| compound | case | functional | remark | lower limit of log10 of the uptake rate on TiN(100) over that on Al2O3 (250 °C) | upper limit of log10 of the uptake rate on TiN(100) over that on Al2O3 (250 °C) |
|---|---|---|---|---|---|
| uncovered TiN(100) compared with amorphous Al2O3 having an OH density of 7.2 nm⁻² | initial uptake of WF6 after the inhibitor aniline (100 Pa; a layer with a one-molecule gap in each cell wherever it stays), precursor pressure at the surface 10 Pa | transition-state theory on rev-vdW-DF2//r²SCAN+rVV10 (no better than guessing on published processes) | this method missed its lab check on sticking probabilities; first steps on ideal surfaces, not a film's selectivity; one patch of a glass that a learned potential made; the limits are for a further step that takes 1 s or no time; the slab has a lower form; this approach missed its lab check on selectivity; uptake on TiN(100) is rough | -2.0 | -1.0 |